crystal, space group, functional, result
matteuccite (NaHSO4·H2O), -, r2SCAN meta-GGA, shortest H–O bond length 0.97 Å; shortest S–O bond length 1.45 Å; shortest Na–O bond length 2.33 Å
rhombohedral CsH3Mg, R-3m, r2SCAN meta-GGA, shortest Mg–H bond length 1.97 Å; shortest Cs–H bond length 3.12 Å
orthorhombic La3MoO7, Cmcm, r2SCAN+U, shortest Mo–O bond length 1.97 Å; shortest La–O bond length 2.33 Å
monoclinic FeRbSe2, C2/c, r2SCAN+rVV10, shortest Fe–Se bond length 2.36 Å; shortest Rb–Se bond length 3.51 Å
orthorhombic Ga2O4V, Imma, r2SCAN+U, shortest Ga–O bond length 1.86 Å; shortest V–O bond length 2.10 Å
rhombohedral Ca4MgSe5, R-3m, r2SCAN+rVV10, shortest Mg–Se bond length 2.80 Å; shortest Ca–Se bond length 2.93 Å
trigonal Ba3O9Sn2Zr, P-3m1, r2SCAN meta-GGA, shortest Sn–O bond length 2.06 Å; shortest Zr–O bond length 2.09 Å; shortest Ba–O bond length 2.92 Å
tetragonal HfNbO4, I41md, r2SCAN meta-GGA, shortest Nb–O bond length 2.00 Å; shortest Hf–O bond length 2.06 Å